Simulation summary

| Compound | Space group | Case | Theory | V/N [Å³ per atom] |
|---|---|---|---|---|
| PbSnSe2 | P4/mmm | +0.8% biaxial strain in the (001) plane | r²SCAN | 28.8 |
| Al$_4$P$_3$As | Amm2, orthorhombic | biaxially strained by -4.5% in the (010) plane | r²SCAN | 19.8 |
| RaAuTeF | P4/nmm | - | GGA-PBEsol | 24.6 |
| RhCu$_3$ | Pmmm, orthorhombic | - | GGA-PBEsol | 12.0 |